With PBEsol, we obtain for IrNi5Cu2Al8 (#65) (+2% biaxial strain parallel to (001)) a distance from copper to the furthest atom in its first coordination sphere of 2.568 Å and an out-of-plane strain normal to (001) of -1.439 %. With PBEsol, we obtain for CuGaCl4 (Cmmm) (at 8 GPa) a distance from copper to the furthest atom in its first coordination sphere of 2.331 Å and a ΔV/V_0 of -13.05 %. With r²SCAN, we obtain for AgCu2Al3 (#42) (+1.6% biaxial strain parallel to (001)) a distance from copper to the furthest atom in its first coordination sphere of 2.738 Å and an out-of-plane strain normal to (001) of -1.667 %. Calculations on AuCuSn2 (#44) (-0.5% axial strain in the [010] direction) with PBEsol yield a distance from copper to the furthest atom in its first coordination sphere of 2.835 Å and an average strain perpendicular to the loading direction of 0.143 %. With PBE, we obtain for LuCu6Al6 (#71) (-0.8% biaxial strain parallel to (001)) a distance from copper to the furthest atom in its first coordination sphere of 2.704 Å and an out-of-plane strain normal to (001) of 0.472 %. Calculations on CuGe3Te4 (Cmmm) with PBE yield a distance from copper to the furthest atom in its first coordination sphere of 2.862 Å. With r²SCAN, we obtain for CuRuRhNiAl4 (#25) a distance from copper to the furthest atom in its first coordination sphere of 2.991 Å. With r²SCAN, we obtain for PtAgCuAl (Pmmm) (+0.5% uniaxial strain along [010]) a distance from copper to the furthest atom in its first coordination sphere of 2.853 Å and an average strain perpendicular to the loading direction of -0.225 %. With PBE, we obtain for CuCo2AlO4 (C2/m) (at 12 GPa) a distance from copper to the furthest atom in its first coordination sphere of 1.884 Å and a ΔV/V_0 of -6.017 %. Calculations on Ni2Cu3 (#12) (+2.4% biaxial strain parallel to (001)) with PBE yield a distance from copper to the furthest atom in its first coordination sphere of 2.600 Å and an out-of-plane strain normal to (001) of -2.629 %. Calculations on Ag2CuSn (#31) (-1.6% biaxial strain parallel to (100)) with PBEsol yield a distance from copper to the furthest atom in its first coordination sphere of 2.897 Å and an out-of-plane strain normal to (100) of 1.816 %. With PBEsol, we obtain for MoNiCuAl (#47) (+1% biaxial strain parallel to (001)) a distance from copper to the furthest atom in its first coordination sphere of 2.646 Å and an out-of-plane strain normal to (001) of -1.265 %. With r²SCAN, we obtain for AlCu (P-1) a distance from copper to the furthest atom in its first coordination sphere of 2.750 Å. With r²SCAN, we obtain for RhCu (#65) (at 6 GPa) a distance from copper to the furthest atom in its first coordination sphere of 2.672 Å and a ΔV/V_0 of -2.689 %. Calculations on Ti3WIrCu5 (#38) (at 6 GPa) with r²SCAN yield a distance from copper to the furthest atom in its first coordination sphere of 3.069 Å and a ΔV/V_0 of -2.980 %. Calculations on CoCu (#25) with PBEsol yield a distance from copper to the furthest atom in its first coordination sphere of 2.558 Å. With r²SCAN, we obtain for Cu2AlGaO4 (#44) (-0.5% biaxial strain parallel to (001)) a distance from copper to the furthest atom in its first coordination sphere of 1.855 Å and an out-of-plane strain normal to (001) of 0.325 %. Calculations on Co3Cu3Sn2 (#25) (-2.4% axial strain in the [100] direction) with PBEsol yield a distance from copper to the furthest atom in its first coordination sphere of 2.945 Å and an average strain perpendicular to the loading direction of 0.834 %. Calculations on CuGe2N3 (#36) with PBE yield a distance from copper to the furthest atom in its first coordination sphere of 2.189 Å. With LDA, we obtain for Cu2FeSnS4 (#42) (+4.5% biaxial strain parallel to (100)) a distance from copper to the furthest atom in its first coordination sphere of 2.294 Å and an out-of-plane strain normal to (100) of -4.541 %. Calculations on CuMn2BiSe4 (#8) (-1% axial strain in the [010] direction) with PBEsol yield a distance from copper to the furthest atom in its first coordination sphere of 2.429 Å and an average strain perpendicular to the loading direction of 0.349 %. With PBEsol, we obtain for Co2AgCu (P2/m) (+2.25% biaxial strain in the (001) plane) a distance from copper to the furthest atom in its first coordination sphere of 2.649 Å and an out-of-plane strain normal to (001) of -1.486 %. Calculations on Cu3PS4 (#6) (-0.8% biaxial strain parallel to (001)) with r²SCAN yield a distance from copper to the furthest atom in its first coordination sphere of 2.348 Å and an out-of-plane strain normal to (001) of 0.735 %. Calculations on Ag5CuSn2 (#25) (-1.5% axial strain in the [100] direction) with PBEsol yield a distance from copper to the furthest atom in its first coordination sphere of 2.994 Å and an average strain perpendicular to the loading direction of 0.553 %. With PBE, we obtain for Ag3Cu2NiSn2 (#6) (-2.25% biaxial strain parallel to (001)) a distance from copper to the furthest atom in its first coordination sphere of 3.174 Å and an out-of-plane strain normal to (001) of 3.458 %. With PBEsol, we obtain for Cd2CuO3 (#71) (-0.5% biaxial strain parallel to (100)) a distance from copper to the furthest atom in its first coordination sphere of 1.933 Å and an out-of-plane strain normal to (100) of 0.446 %. Calculations on AgCuSe (#63) (at 5 GPa) with PBEsol (remark: doubtful) yield a distance from copper to the furthest atom in its first coordination sphere of 2.379 Å and a ΔV/V_0 of -11.22 %. Calculations on VCuCl2F (#12) (at 3 GPa) with r²SCAN yield a distance from copper to the furthest atom in its first coordination sphere of 2.383 Å and a ΔV/V_0 of -5.340 %. Calculations on Cu3In5 (#6) (-1% biaxial strain parallel to (001)) with PBEsol yield a distance from copper to the furthest atom in its first coordination sphere of 3.296 Å and an out-of-plane strain normal to (001) of 1.157 %. With PBEsol, we obtain for MnCu3 (Cmmm) (-0.75% uniaxial strain along [010]) (remark: not the ground state) a distance from copper to the furthest atom in its first coordination sphere of 2.592 Å and an average strain perpendicular to the loading direction of 0.310 %. With PBE, we obtain for Ni3AgCu2Sn2 (#25) (+3.6% biaxial strain parallel to (001)) a distance from copper to the furthest atom in its first coordination sphere of 3.159 Å and an out-of-plane strain normal to (001) of -4.109 %. Calculations on CaCu3Zn2 (#65) (-1% biaxial strain parallel to (010)) with PBE yield a distance from copper to the furthest atom in its first coordination sphere of 2.601 Å.